Ge1 Pb2 Se2 Te1 (P3m1) by HSE06 => calculated minimum direct energy gap 0.89 eV, calculated band-gap energy (incl. SOC) 0.49 eV
La1 O4 Y1 (P2$_{1}$/m) by HSE06 => calculated minimum direct energy gap 5.08 eV, calculated band-gap energy (incl. SOC) 4.57 eV
Li2Cd3Cl8 (C2/m) by HSE06 => calculated minimum direct energy gap 5.10 eV
Ge4 S1 Se3 (Pmn2$_{1}$) by HSE06 => calculated minimum direct energy gap 1.08 eV, density 5.09 g/cm^3, E$_{compound}$ − E$_{competing}$ phases 102 meV atom⁻¹
Cs6 I4 S1 (R$\bar{3}$c) by HSE06 => calculated minimum direct energy gap 2.98 eV
Ni2Mn3O8 (C2/m) by r2SCAN+U => calculated minimum direct energy gap 2.03 eV
I6 Li2 Tc1 (R$\bar{3}$) by HSE06 => calculated minimum direct energy gap 1.82 eV
Cd1 Li2 O4 Ti1 (I$\bar{4}$m2) by HSE06 => calculated minimum direct energy gap 3.61 eV